crystal, symmetry, case, method, remark, result
wurtzite AlN with In on 4.17% of the cation sites and La on 4.17% of the cation sites, -, "stress-free, one quasi-random Al44In2La2N48 cell, uniform polarization reversal through the layered hexagonal structure", r2SCAN+rVV10, this method missed its lab check; real films switch at far lower fields, intrinsic coercive field from the path's steepest slope (forward) 33.3 MV/cm; intrinsic coercive field from the path's steepest slope (backward) 33.0 MV/cm
α-quartz SiO2, P3221, "P on Si's site next to Sn on Si's site, net spin 1 μB at charge 0 and 0 μB at charge -1, in a metastable form at charge -1", HISS, this method missed its lab check, transition level above valence band (0/-1) 6.06 eV; transition level below conduction band (0/-1) 2.91 eV
a-InGaO (In:Ga = 1:5), -, "In atom (bonded to 6 O; 3.70 Å from the defect) at an O vacancy with one H 3.2 Å away (charge -1; as H on metal; the missing O was bonded to 3 Ga; the metals nearest to the vacant site are Ga at 1.6 Å, In at 1.8 Å, Ga at 2.1 Å, Ga at 3.1 Å and Ga at 3.4 Å)", r2SCAN, "not checked against measurements; a learned potential made the glass; metals trap two of the electrons, and in HSE06 such forms are almost never as stable as charge +1; without the cell's charged background, about 0.2 eV higher per unit of positive charge; with the core hole its sign may differ", initial-state In 1s binding-energy shift (relative to its element's mean in the defect-free film) -0.47 eV; initial-state In 1s binding-energy shift (relative to the same atom without the defect) 0.11 eV
hydroxylated monoclinic HfO2(-111) with 2.3×10¹⁴ cm⁻² terminal and 2.3×10¹⁴ cm⁻² bridging OH groups, -, "reaction O-H* + W(NtBu)2(NMe2)2 → O-W(NtBu)2(NMe2)* + HNMe2 (first ligand exchange), surface supercell of 1.31 nm²", r2SCAN+rVV10, this method missed its lab check on barriers; a lower path may exist, activation barrier (from the adsorbed state) 0.14 eV; transition-state energy (relative to the separated reactants) -1.90 eV; reverse barrier (from the adsorbed products) 0.00 eV
the reaction CH3C(CH)OH* → CH3C(CH)O* + H* on Ir(100), -, -, optB88-vdW//rev-vdW-DF2, the same calculation in rev-vdW-DF2 missed its lab check, activation barrier from the adsorbed reactant 0.45 eV
h-BN, -, "pair made of O incorporated on the N sublattice and Al incorporated on the B sublattice, at the measured lattice, charge 0, spin 1/2, about Cs symmetry, nucleus: N with 3 B at 1.44 to 1.47 Å, 1.47 Å from the atom with the most spin, mean of 2 alike", PBEsol on HSE06 geometries, -, isotropic ¹⁴N hyperfine coupling a 9.13 MHz; axial ¹⁴N hyperfine coupling b (A∥ = a + 2b) 2.62 MHz; quadrupole coupling eQVzz/h of ¹⁴N -0.47 MHz; net spin on the atom (in its Voronoi cell) 0.055 electrons
"SiF3-NHSiH3 + HF reaction in water (Si–N bond breaking, silicon nitride cluster model)", -, "2 additional explicit H₂O, etchant at 1 mol L⁻¹, associative reaction path", ωB97M-V/C-PCM//B3LYP-D4, "this method missed its lab check; no saddle was found, so a constrained structure stands in for it", "Gibbs energy of the fourth transition state relative to the separated reactants (Si-N breaks, 25 °C) 2.8 kJ/mol"
amorphous phase of In-Ga-Zn-O with 1:4:1 cation stoichiometry, -, "O atom (bonded to 1 In and 2 Ga; 3.14 Å from the defect) at an O vacancy (charge +2; the missing O was bonded to 1 In and 3 Ga; nearest metals Ga at 2.1 Å, Ga at 2.2 Å, Ga at 2.3 Å, In at 2.5 Å and Ga at 3.1 Å)", r2SCAN, "not checked against measurements; a learned potential made the glass; includes a lasting rearrangement of the glass; without the cell's charged background, about 0.2 eV higher per unit of positive charge; with the core hole its sign may differ", initial-state O 1s binding-energy shift (relative to its element's mean in the defect-free film) 0.06 eV; initial-state O 1s binding-energy shift (relative to the same atom without the defect) -0.07 eV
cubic BAs, "F-43m, No. 216", "pair made of Si incorporated on the B sublattice and antisite As on the B sublattice, ground-state configuration in each charge state", DD-r2SCAN, the pair may not be bound; not checked against measurements, transition level above valence band (+1/0) 1.36 eV; pressure coefficient of the transition level's height above the valence band (+1/0) -10 meV/GPa; pressure coefficient of the transition level's depth below the conduction band (+1/0) 4 meV/GPa
SiMe3Cl adsorbed on β-Si3N4(0001) with 6.0 Cl and 6.0 NH per nm², -, "coverage 0.67 per nm², intact", HSE06-D3//r2SCAN+rVV10, not checked against measurements, adsorption energy (negative if bound) -0.40 eV
amorphous phase of In-Ga-Zn-O with 1:3:2 cation stoichiometry, -, "mean spectrum of 64 random O atoms, no defects present, broadening width 1 eV, energy scale anchored to the peak measured in ZnO", LAK with a full core hole on r2SCAN geometries, not checked against measurements; a learned potential made the glass, peak cross-section of the O K-edge absorption (the only peak) 1.01 Mb
BiSbTe3, "P2/m, No. 10", "Cr incorporated on the Sb sublattice, ordered alloy", r2SCAN+rVV10 with HSE06 band edges, a charge may not be stable; this method missed its lab check, highest stable charge 0.00 e; lowest stable charge -1 e